First-principles data

compound; symmetry; functional; density [g/cm3]; cohesion energy [eV per atom]; DOS at EF [per eV per atom]
Nb4CN2; P2/m; r2SCAN; 8.05; 7.04; 0.416